LAK + Boltzmann transport with a constant mean free path gives YCuIn in P-62m (r2SCAN structure) (remark: not checked against measurements) a transverse ordinary magnetoresistance Δρ/ρ_0 (three-axis mean, B × mean free path = 100 T·nm) of 1.3 %, a transverse ordinary magnetoresistance Δρ/ρ_0 (three-axis mean, B × mean free path = 1000 T·nm) of 34 %, a longitudinal orbital MR (three-axis average, field × mean free path = 100 T nm) of 0.67 % and a longitudinal orbital MR (three-axis average, field × mean free path = 1000 T nm) of 14 %.
r2SCAN + Boltzmann transport with a constant mean free path predicts that Ta3B2 in P4/mbm (r2SCAN structure) (remark: not checked against measurements) has a transverse ordinary magnetoresistance Δρ/ρ_0 (three-axis mean, B × mean free path = 100 T·nm) of 1.7 %, a transverse ordinary magnetoresistance Δρ/ρ_0 (three-axis mean, B × mean free path = 1000 T·nm) of 36 %, a longitudinal orbital MR (three-axis average, field × mean free path = 100 T nm) of 0.53 % and a longitudinal orbital MR (three-axis average, field × mean free path = 1000 T nm) of 7.2 %.
PBEsol + Boltzmann transport with a constant mean free path predicts that α-NaHg (r2SCAN structure, axes c < a < b) (remark: not checked against measurements) has a transverse ordinary magnetoresistance Δρ/ρ_0 (three-axis mean, B × mean free path = 100 T·nm) of 3.5 %, a transverse ordinary magnetoresistance Δρ/ρ_0 (three-axis mean, B × mean free path = 1000 T·nm) of 70 %, a longitudinal orbital MR (three-axis average, field × mean free path = 100 T nm) of 1.7 % and a longitudinal orbital MR (three-axis average, field × mean free path = 1000 T nm) of 25 %.
LAK + Boltzmann transport with a constant mean free path predicts that La2Au in Pnma (r2SCAN structure, axes b < a < c) (remark: not checked against measurements) has a transverse ordinary magnetoresistance Δρ/ρ_0 (three-axis mean, B × mean free path = 100 T·nm) of 2.3 %, a transverse ordinary magnetoresistance Δρ/ρ_0 (three-axis mean, B × mean free path = 1000 T·nm) of 53 %, a longitudinal orbital MR (three-axis average, field × mean free path = 100 T nm) of 1.3 % and a longitudinal orbital MR (three-axis average, field × mean free path = 1000 T nm) of 20 %.
LAK + Boltzmann transport with a constant mean free path gives AgBi6S9 in C2/m (r2SCAN structure, axes b < a < c) (remark: not checked against measurements; without dispersion, so weakly bound layers or chains may lie too far apart) a transverse ordinary magnetoresistance Δρ/ρ_0 (three-axis mean, B × mean free path = 100 T·nm) of 3.6 %, a transverse ordinary magnetoresistance Δρ/ρ_0 (three-axis mean, B × mean free path = 1000 T·nm) of 100 %, a longitudinal orbital MR (three-axis average, field × mean free path = 100 T nm) of 4.2 % and a longitudinal orbital MR (three-axis average, field × mean free path = 1000 T nm) of 48 %.
LAK + Boltzmann transport with a constant mean free path predicts that BaPdSi3 in I4mm (r2SCAN structure) (remark: not checked against measurements) has a transverse ordinary magnetoresistance Δρ/ρ_0 (three-axis mean, B × mean free path = 100 T·nm) of 1.2 %, a transverse ordinary magnetoresistance Δρ/ρ_0 (three-axis mean, B × mean free path = 1000 T·nm) of 35 %, a longitudinal orbital MR (three-axis average, field × mean free path = 100 T nm) of 0.61 % and a longitudinal orbital MR (three-axis average, field × mean free path = 1000 T nm) of 14 %.
r2SCAN + Boltzmann transport with a constant mean free path gives SrSn4 in Cmcm (r2SCAN structure, axes a < c < b) (remark: not checked against measurements) a transverse ordinary magnetoresistance Δρ/ρ_0 (three-axis mean, B × mean free path = 100 T·nm) of 6.3 %, a transverse ordinary magnetoresistance Δρ/ρ_0 (three-axis mean, B × mean free path = 1000 T·nm) of 130 %, a longitudinal orbital MR (three-axis average, field × mean free path = 100 T nm) of 3.0 % and a longitudinal orbital MR (three-axis average, field × mean free path = 1000 T nm) of 46 %.
r2SCAN + Boltzmann transport with a constant mean free path gives hafnium diphosphide in Pnma (r2SCAN structure, axes b < a < c) (remark: not checked against measurements) a transverse ordinary magnetoresistance Δρ/ρ_0 (three-axis mean, B × mean free path = 100 T·nm) of 2.9 %, a transverse ordinary magnetoresistance Δρ/ρ_0 (three-axis mean, B × mean free path = 1000 T·nm) of 92 %, a longitudinal orbital MR (three-axis average, field × mean free path = 100 T nm) of 1.2 % and a longitudinal orbital MR (three-axis average, field × mean free path = 1000 T nm) of 24 %.
LAK + Boltzmann transport with a constant mean free path predicts that LaAl2Ge2 in P-3m1 (r2SCAN structure) (remark: not checked against measurements) has a transverse ordinary magnetoresistance Δρ/ρ_0 (three-axis mean, B × mean free path = 100 T·nm) of 0.75 %, a transverse ordinary magnetoresistance Δρ/ρ_0 (three-axis mean, B × mean free path = 1000 T·nm) of 31 %, a longitudinal orbital MR (three-axis average, field × mean free path = 100 T nm) of 0.62 % and a longitudinal orbital MR (three-axis average, field × mean free path = 1000 T nm) of 33 %.
LAK + Boltzmann transport with a constant mean free path gives Lu2Zn17 in R-3m (r2SCAN structure) (remark: not checked against measurements) a transverse ordinary magnetoresistance Δρ/ρ_0 (three-axis mean, B × mean free path = 100 T·nm) of 4.3 %, a transverse ordinary magnetoresistance Δρ/ρ_0 (three-axis mean, B × mean free path = 1000 T·nm) of 93 %, a longitudinal orbital MR (three-axis average, field × mean free path = 100 T nm) of 2.3 % and a longitudinal orbital MR (three-axis average, field × mean free path = 1000 T nm) of 32 %.
r2SCAN + Boltzmann transport with a constant mean free path predicts that TiRuSi in Ima2 (r2SCAN structure, axes c < a < b) (remark: not checked against measurements) has a transverse ordinary magnetoresistance Δρ/ρ_0 (three-axis mean, B × mean free path = 100 T·nm) of 1.7 %, a transverse ordinary magnetoresistance Δρ/ρ_0 (three-axis mean, B × mean free path = 1000 T·nm) of 40 %, a longitudinal orbital MR (three-axis average, field × mean free path = 100 T nm) of 0.63 % and a longitudinal orbital MR (three-axis average, field × mean free path = 1000 T nm) of 13 %.
PBEsol + Boltzmann transport with a constant mean free path predicts that B2 Mg0.5Hg0.5 (r2SCAN structure) (remark: not checked against measurements) has a transverse ordinary magnetoresistance Δρ/ρ_0 (three-axis mean, B × mean free path = 100 T·nm) of 1.7 %, a transverse ordinary magnetoresistance Δρ/ρ_0 (three-axis mean, B × mean free path = 1000 T·nm) of 35 %, a longitudinal orbital MR (three-axis average, field × mean free path = 100 T nm) of 0.97 % and a longitudinal orbital MR (three-axis average, field × mean free path = 1000 T nm) of 21 %.
LAK + Boltzmann transport with a constant mean free path predicts that ZrIr3B4 in P63/m (r2SCAN structure) (remark: not checked against measurements) has a transverse ordinary magnetoresistance Δρ/ρ_0 (three-axis mean, B × mean free path = 100 T·nm) of 0.85 %, a transverse ordinary magnetoresistance Δρ/ρ_0 (three-axis mean, B × mean free path = 1000 T·nm) of 32 %, a longitudinal orbital MR (three-axis average, field × mean free path = 100 T nm) of 0.50 % and a longitudinal orbital MR (three-axis average, field × mean free path = 1000 T nm) of 19 %.
LAK + Boltzmann transport with a constant mean free path predicts that NaSi6 in Cmcm (r2SCAN structure, axes a < b < c) (remark: not checked against measurements) has a transverse ordinary magnetoresistance Δρ/ρ_0 (three-axis mean, B × mean free path = 100 T·nm) of 0.86 %, a transverse ordinary magnetoresistance Δρ/ρ_0 (three-axis mean, B × mean free path = 1000 T·nm) of 38 %, a longitudinal orbital MR (three-axis average, field × mean free path = 100 T nm) of 0.47 % and a longitudinal orbital MR (three-axis average, field × mean free path = 1000 T nm) of 20 %.
r2SCAN + Boltzmann transport with a constant mean free path gives NiPdGe in P4/nmm (r2SCAN structure) (remark: not checked against measurements) a transverse ordinary magnetoresistance Δρ/ρ_0 (three-axis mean, B × mean free path = 100 T·nm) of 1.4 %, a transverse ordinary magnetoresistance Δρ/ρ_0 (three-axis mean, B × mean free path = 1000 T·nm) of 51 %, a longitudinal orbital MR (three-axis average, field × mean free path = 100 T nm) of 0.97 % and a longitudinal orbital MR (three-axis average, field × mean free path = 1000 T nm) of 31 %.
HSE06 + Boltzmann transport with a constant mean free path predicts that β-molybdenum monoboride in Cmcm (r2SCAN structure, axes c < a < b) (remark: not checked against measurements) has a transverse ordinary magnetoresistance Δρ/ρ_0 (three-axis mean, B × mean free path = 100 T·nm) of 0.74 %, a transverse ordinary magnetoresistance Δρ/ρ_0 (three-axis mean, B × mean free path = 1000 T·nm) of 24 %, a longitudinal orbital MR (three-axis average, field × mean free path = 100 T nm) of 0.47 % and a longitudinal orbital MR (three-axis average, field × mean free path = 1000 T nm) of 16 %.